We ran r²SCAN+U on tetragonal CuB2O4 (space group I-4) and found that its density is 4.31 g/cm³ and its energy above competing phases is 80 meV/atom. In experiments on CuB2O4 (I-42d), the density is 3.859 g/cm³ (298 K). We ran r2SCAN on trigonal LaV2Cu2 (space group P3m1) and found that its density is 6.75 g/cm³, its energy above competing phases is 110 meV/atom, its cohesive energy is 4.22 eV/atom and its states at Fermi level is 0.59 per eV per atom. When tetragonal Fe5Be5GaSi4 (space group I4) is calculated with r2SCAN, the density is 5.75 g/cm³, the energy above competing phases is 100 meV/atom, the cohesive energy is 4.41 eV/atom and the states at Fermi level is 0.41 per eV per atom. We ran r²SCAN+rVV10 on rhombohedral Cs2NaMo3O9F3 (space group R3) and found that its density is 4.46 g/cm³, its energy above competing phases is -11 meV/atom and its cohesive energy is 5.18 eV/atom.